According to HSE06 at r2SCAN's lattice, the P<sub>O</sub> defect in bixbyite indium oxide (charge state +1, C1 symmetry) has a length of the defect's P-O bond of 1.681 angstrom.
According to r²SCAN, the Mg<sub>Si</sub>–P<sub>Si</sub> pair in alpha-quartz silica (P3<sub>2</sub>21) (charge state -1, C1 symmetry) has a length of the shortest P–O bond at the defect center of 1.469 angstrom and a total spin moment m<sub>spin</sub> of 0 μB.